Calculated properties

wurtzite gallium nitride (space group No. 186), Si_Ga-Va_Ga complex, charge 0, spin 1, about C1 symmetry, nucleus: Ga with 4 N at 1.91 to 1.99 Å, 5.15 Å from the atom with the most spin
functional: HSE06
remark: the ground state is unsure; the isotropic part lacks core polarization
A_iso(⁶⁹Ga): -55.0 MHz
b(⁶⁹Ga) (axial hf term, A∥ = a + 2b): 0.55 MHz

OH adsorbed on amorphous Al2O3 with 7.2 OH per nm², coverage 0.90 per nm², intact
functional: r2SCAN+rVV10
remark: not checked against measurements; one small patch, and a learned potential made the glass; the surface is metastable, as it has a lower form; at best metastable, as a reacted form is lower in r2SCAN+rVV10
E_ad (negative values indicate attraction to the surface): -1.10 eV

a free-standing (111) film of 5 cation layers cut from polar orthorhombic (Pca21) HfO2, polar axis c, 1×2 cell, with 1 × (OH⁻ added on the positive face and H⁺ added on the negative face) per 90 Å² cell
functional: PBEsol on r2SCAN+rVV10 geometries
remark: not checked against measurements; sensitive to the arrangement of H
E_vac(P+ face) − E_vac(P− face): -0.83 eV

polar Pca2₁ ZrO2 with cation-site fractions of 3.12% La and 3.12% Ta, stress-free, one quasi-random Zr30LaTaO64 cell, uniform polarization reversal through the tetragonal structure
functional: PBEsol
remark: not checked against measurements
activation barrier for ferroelectric switching: 36.4 meV per formula unit
energy of the switched state relative to the initial state, with the dopant sites unchanged: -3.7 meV per formula unit
P_s = ΔP/2 along the c axis: 53.2 μC/cm²

wet chemical oxidation of the Ge-Si bond in SiGe (cluster model Ge(SiH3)(OH)2-SiH3) by HO2⁻ in water, no further explicit waters, etchant at 1 mol/L, multistep oxidation
functional: PBE0-D3(BJ)/SMD//B3LYP-D4
remark: this method missed its lab check; with so few waters the separated reactants lie too high, so the etchant seems too reactive; ωB97M-V's barriers for Ge and SiGe are far above those from measured etch rates
ΔG‡ at 25 °C (maximum rise in G from the reactants or any prior minimum): 33.8 kJ mol⁻¹
decadic logarithm of the Eyring–Polanyi rate per bond in s⁻¹ at 25 °C with etchant at 1 mol dm⁻³: 6.9

p(2×1)-O/Mo(110) (0.5 ML, threefold hollow), C atom (bonded to 3 H and Si; one of 3 alike) of intact adsorbed SiMe3(OMe), coverage 0.89 per nm²
functional: PBEsol ΔSCF on r2SCAN+rVV10 geometries
remark: its lab check passed, but had no case like this; at best metastable, as a reacted form is lower
BE(C 1s) relative to the Fermi edge with single-line experimental calibration: 284.12 eV

Li-P co-doped wurtzite GaN with 8.33% Li and 8.33% P on the cation sites, stress-free, one quasi-random Ga40Li4P4N48 cell
functional: r2SCAN+rVV10
remark: this method missed its lab check
ε_∞ perpendicular to c: 5.38
optical dielectric constant along the c-axis: 5.59

titanium tin carbide MAX phase, averaged over orientations, single crystal with fully diffuse surfaces
functional: RPBE + a Boltzmann size-effect model
remark: not checked against measurements; its bulk resistivity comes from a calculation that missed its lab check
electrical resistivity at T = 295 K for a square cross-section interconnect line with 5 nm width: 53.8 μΩ·cm
electrical resistivity at T = 295 K for a square cross-section interconnect line with 10 nm width: 35.6 μΩ·cm
electrical resistivity at T = 295 K for a square cross-section interconnect line with 20 nm width: 26.5 μΩ·cm
electrical resistivity at T = 295 K for a square cross-section interconnect line with 50 nm width: 21.4 μΩ·cm

otherwise H-covered Si(110), reaction Si2H6(g) → SiH3* + SiH3* (dissociative adsorption) at two bonded surface atoms (bare Si and bare Si), 1.25 nm² cell
functional: transition-state theory on r2SCAN+rVV10
remark: this method missed its lab check on barriers
log10[k(800 °C)/s⁻¹], starting from the adsorbed state: 10.9
log10[k(1000 °C)/s⁻¹], starting from the adsorbed state: 11.1

a-SiO2 with 1.4 free OH/nm², reaction Si* + HfCl4(g) → [1 Hf in Si's place]* + SiCl4(g) at a top Si atom (originally bonded to 4 O), 1.45 nm² cell
functional: HSE06-D3(BJ)//r2SCAN+rVV10
remark: not checked against measurements; one patch of a glass that a learned potential made; the site is in a strained three-membered ring; the surface is metastable, as it has a lower form
conversion reaction energy: 0.74 eV

Si0.5Ge0.5(100)-(2×1):H (one H per dimer atom), etch step (*Si)2(*SiH)Ge(OH) + H2O(g) → (*Si)(*SiH)Ge(OH)2 + *SiH (H2O breaking the Ge-Si back bond), at the Ge that starts bonded to O at 1.81, Si at 2.40, Si at 2.42 and Si at 2.46 Å, whose 2.42 Å bond breaks, 1.22 nm² cell
functional: r2SCAN+rVV10
remark: one random arrangement of the alloy
out-of-plane dipole change per cell at the transition state (relative to the surface before reaction, positive outwards): 0.20 e Å
charge q on the reacting Si at the TS geometry by Hirshfeld partitioning: -0.08 e
charge q on the reacting Ge at the TS geometry by Hirshfeld partitioning: 0.29 e
charge q on the reacting O at the TS geometry by Hirshfeld partitioning: -0.19 e
charge q on the reacting H at the TS geometry by Hirshfeld partitioning: 0.04 e
Δμ_⊥ per cell (initial surface → adsorbed products, outward positive): 0.04 e Å

Si3N4, recoiling Si atom, β-Si3N4 structure, bonded to 4 N, 182-atom cell at 0 K, kicked along [-0.11 -0.13 0.24 1], 23° from pointing at a bonded neighbour, on a line that passes 0.7 Å from the N atom 1.6 Å ahead, one trajectory after a recoil of 56.3 eV
functional: r2SCAN molecular dynamics
PKA displacement at t = 36.29 fs: 2.56 angstrom
PKA displacement at t = 54.89 fs: 2.04 angstrom
PKA displacement at t = 83.69 fs: 0.97 angstrom
PKA displacement at t = 123.56 fs: 0.53 angstrom
PKA displacement at t = 184.13 fs: 0.03 angstrom
PKA displacement at t = 275.3 fs: 0.17 angstrom